First-principles data

At the PET-OMat-S (machine-learned potential) level, SrScIr4 (No. 216) shows a volume of 18.1 Å³ per atom.
At the GFN1-xTB (tight binding) level, InGa3Al2P6 (No. 156) shows a volume of 22.6 Å³ per atom.
According to hybrid DFT (HSE06), MoRuNi2 (No. 119) has a volume of 12.3 Å³ per atom.
According to DFT-LDA, ordered Ge0.25Si0.75 (No. 10) has a volume of 20.3 Å³ per atom.